Simulation summary

| compound | system | functional | remark | result |
|---|---|---|---|---|
| wurtzite GaN with Zn on 25% of the cation sites and Si on 25% of the cation sites | stress-free, one quasi-random Ga24Zn12Si12N48 cell, uniform polarization reversal through the layered hexagonal structure | r²SCAN | not checked against measurements | switching barrier 500.9 meV per formula unit; energy of the reversed state relative to the start, with the dopants left in place 10.9 meV per formula unit; spontaneous polarization (half the charge switched along c) 138.0 μC/cm² |
| α-cristobalite SiO2(101) slab with single (Q3) silanols at a coverage of 4.9 nm⁻² | N atom (in C2H7NSi; bonded to 2 C and Si; accepting an H bond from O) of the adsorbed product of the step O-SiH(NMe2)2* + H → O-SiH(NMe2)* + HNMe2 (earlier: SiH(NMe2)3 binds at O-H and loses NMe2 as HNMe2), surface coverage 0.61 nm⁻² | r2SCAN on r2SCAN+rVV10 geometries | the product may have lower forms | Bader charge of N (ground state) -1.53 e; Bader charge of N (with the core hole, counting its charge) -1.33 e; adsorbate's gain of Bader electrons with the core hole (which overstates the charge transfer) 0.15 |
| amorphous InGaZnO4 with a surface OH density of 6.9 nm⁻² | reacted AlMe3 (split into C2H6Al (on O) and CH3 (on Ga)), surface coverage 0.86 nm⁻² | r2SCAN on r2SCAN+rVV10 geometries | one small patch, and a learned potential made the glass; the surface is metastable, as it has a lower form; other products may be lower | shift of the vacuum level by the adsorbate (relative to the adsorbate-free surface) -0.04 eV |
| ZrO2:Fe (Pca2₁, 6.25% cation-site substitution, 1.56% of O sites vacant for charge balance) | fully relaxed, single Zr30Fe2O63 SQS | HSE | not checked against measurements | mean optical permittivity 4.71 |
| surface reaction SiI(ads) → I(ads) + Si(ads) on Si-terminated C54-phase TiSi2(111) | - | rev-vdW-DF2 | not checked against measurements; the surface itself rearranges | reaction energy (each species adsorbed separately) -0.17 eV |
| monoclinic HfO2 | Re incorporated on the Hf sublattice (Re_Hf), total spin moment of 3 μB in the 0 charge state and 2 μB in the -1 charge state | DD-r2SCAN + one-dimensional multiphonon theory with HSE06 coupling | such values missed their lab check badly, and real capture can be far faster | direct multiphonon capture cross-section at 300 K (electron capture at charge 0) 5.4e-16 cm² |
| monoclinic (P21/c) HfO2 with Dy on 6.25% of the cation sites and compensating vacancies on 1.56% of the O sites | stress-free, one quasi-random Hf30Dy2O63 cell | r2SCAN+rVV10 | - | mean Bader charge of Dy 2.20 e; mean Bader charge of Hf 2.72 e; mean Bader charge of O -1.36 e |
| W-for-Nb substitution at a (11-20)-plane 180° domain wall in the R3c phase of LiNbO3 | Y wall, defect charge +1, fractional position (0.5, 0.5, 0.5) in the non-polar parent's rhombohedral cell, areal density one defect per 82 Å² | PBEsol on r2SCAN+rVV10 geometries | not checked against measurements; uncorrected for its images' field, which can attract the wall | barrier for the wall to step through the defect (easier direction) 0.156 eV; barrier for the wall to step through the defect (harder direction) 0.157 eV; highest overall climb for the wall to pass the defect (easier direction) 0.227 eV; highest overall climb for the wall to pass the defect (harder direction) 0.229 eV |
| SiCl adsorbed on Cu(111) | surface cell area 0.9 nm² | r2SCAN+rVV10//rev-vdW-DF2 | - | mean formation energy per adsorbate (1.1 per nm², against SiH4(g), HCl(g) and H2(g)) -1.17 eV; mean formation energy per adsorbate (3.3 per nm², against SiH4(g), HCl(g) and H2(g)) -1.49 eV; mean formation energy per adsorbate (4.4 per nm², against SiH4(g), HCl(g) and H2(g)) -1.45 eV; mean formation energy per adsorbate (5.5 per nm², against SiH4(g), HCl(g) and H2(g)) -1.45 eV; mean formation energy per adsorbate (6.7 per nm², against SiH4(g), HCl(g) and H2(g)) -1.40 eV; mean formation energy per adsorbate (10.0 per nm², against SiH4(g), HCl(g) and H2(g)) -1.20 eV |
| reaction Al(C2H5)2(MeCp)* → Al(C2H5)(MeCp)* + C2H5* on Al/Sc-terminated Al3Sc(111) | - | harmonic transition-state theory on RPBE//rev-vdW-DF2 | - | log10 of the forward rate constant in s⁻¹ (200 °C) 6.0; log10 of the forward rate constant in s⁻¹ (300 °C) 7.1; log10 of the forward rate constant in s⁻¹ (400 °C) 7.9; log10 of the backward rate constant in s⁻¹ (300 °C, per site at unit coverages) 5.7; log10 of the reaction probability per collision from the gas (300 °C) -12.7 |
| β-Si3N4 | Ir incorporated on the Si sublattice (Ir_Si), global-minimum configuration found for each charge state | DD-r2SCAN | the spin is unsure; not checked against measurements | relaxation volume (charge -1, Fermi level at the valence band top) 8.8 Å³; relaxation volume (charge -1, Fermi level at the conduction band bottom) 6.5 Å³ |
| corundum (Al2O3) | H–O complex (H_i–O_i), q = -1 | r²SCAN | such values missed their lab check, which had only other elements | initial-state Al 2p binding-energy shift from the perfect crystal (one atom 1.4 Å from the defect's centre) -0.07 eV; initial-state Al 2p binding-energy shift from the perfect crystal (one atom 1.7 Å from the defect's centre) -0.06 eV; initial-state Al 2p binding-energy shift from the perfect crystal (one atom 2.4 Å from the defect's centre) -0.25 eV; initial-state Al 2p binding-energy shift from the perfect crystal (one atom 2.6 Å from the defect's centre) -0.34 eV; initial-state Al 2p binding-energy shift from the perfect crystal (one atom 2.9 Å from the defect's centre) -0.27 eV; initial-state Al 2p binding-energy shift from the perfect crystal (one atom 3.2 Å from the defect's centre) -0.26 eV |